Computed values

Q: What does r²SCAN give for potassium gallium telluride (K22Ga6Te7) in Fm-3m?
A: The E_f is -0.66 eV per atom.

Q: What does r²SCAN+rVV10 give for ordered InSb0.75P0.25 in Pmm2?
A: The E_f is -0.21 eV per atom.

Task: estimate the r²SCAN+rVV10 result for Cs3(PF6)Te in P4/mbm.
Answer: E_f -2.52 eV per atom

Q: What does r²SCAN give for CsSc4SnO2Te2 in P-3m1?
A: The E_f is -1.59 eV per atom.

Task: estimate the r²SCAN result for Pb2Al6SnSi6O24 in P-3.
Answer: E_f -2.87 eV per atom

Q: What does GGA-PBEsol give for ZrTi4N5 in I4/m?
A: The E_f is -1.88 eV per atom.

Q: What does r²SCAN+rVV10 give for FeTaSb7(BF4)7F36 in Pm?
A: The E_f is -2.68 eV per atom.

Task: estimate the r²SCAN result for strontium thorium tin carbide (Sr2Th3Sn3C) in P63/mcm.
Answer: E_f -0.66 eV per atom

Q: What does HSEsol give for Cu12Hg5BeSn6Se18S6 in P1?
A: The E_f is -0.42 eV per atom.

Task: estimate the HSE result for MgZnGaS3Cl in P2/c.
Answer: E_f -1.20 eV per atom

Q: What does r²SCAN give for iridium platinum silicide (IrPtSi) in F-43m?
A: The E_f is -0.74 eV per atom.

Task: estimate the r²SCANh result for SrZn15SeS15 in Pmc21.
Answer: E_f -1.09 eV per atom

Q: What does r²SCAN+rVV10 give for K2GeP2 in Ibam?
A: The E_f is -0.49 eV per atom.

Q: What does r²SCAN+rVV10 give for the Na-La-Ti-Bi compound NaLa2Ti6Bi10 in Fmmm?
A: The E_f is -0.49 eV per atom.

Task: estimate the r²SCAN result for Ni3Cu6Ag2Au2Al6 in I4/mmm.
Answer: E_f -0.33 eV per atom

Task: estimate the r²SCAN result for lutetium indium oxide (LuIn3O6) in Ia-3.
Answer: E_f -2.32 eV per atom

Q: What does r²SCAN give for Lu27In7ZrN35 in R3?
A: The E_f is -1.64 eV per atom.

Task: estimate the HSE result for KYTe2 in R-3m.
Answer: E_f -1.62 eV per atom

Q: What does r²SCAN give for breithauptite (NiSb) in P63/mmc?
A: The E_f is -0.25 eV per atom.
In the lab, NiSb (P63/mmc) shows a formation enthalpy of -66.2 kJ/mol (γ).

Q: What does HSE give for LaWN3 in Pna21?
A: The E_f is -1.03 eV per atom.

Q: What does r²SCANh give for Sr2YSbO6 in Fm-3m?
A: The E_f is -2.90 eV per atom.

Q: What does r²SCAN give for ScCoC in P42/mmc?
A: The E_f is -0.38 eV per atom.

Q: What does r²SCAN give for copper telluride (CuTe) in P-3m1?
A: The E_f is -0.08 eV per atom.
Experimentally, CuTe (Pmmn) has a formation enthalpy of -6 kcal/mol (298 K).

Q: What does r²SCAN+rVV10 give for LiTeO3 in R3?
A: The E_f is -1.46 eV per atom.

Q: What does r²SCAN give for the Hf-Co compound HfCo3 in Pm-3m?
A: The E_f is -0.08 eV per atom.

Task: estimate the r²SCAN result for cerium zirconium oxide (Ce2ZrO6) in C2/c.
Answer: E_f -3.68 eV per atom

Q: What does r²SCAN+rVV10 give for potassium niobium selenide (KNbSe2) in P63/mmc?
A: The E_f is -1.20 eV per atom.

Q: What does r²SCAN give for platinum tin antimonide (Pt6SnSb) in P4mm?
A: The E_f is -0.29 eV per atom.

Task: estimate the HSE result for KSr2Y2Ge2O8(AsO4) in Ibca.
Answer: E_f -2.54 eV per atom

Task: estimate the r²SCAN result for Hf16Ni31HgAl16 in I-43m.
Answer: E_f -0.60 eV per atom

Task: estimate the r²SCAN+U+rVV10 result for tantalum vanadium oxide (TaVO5) in P4/n.
Answer: E_f -2.73 eV per atom

Q: What does r²SCAN give for ThMg2 in Fd-3m?
A: The E_f is 0.00 eV per atom.
Measurements on ThMg2 (phase not stated) find a formation enthalpy of -7.5 kcal/mol (298 K).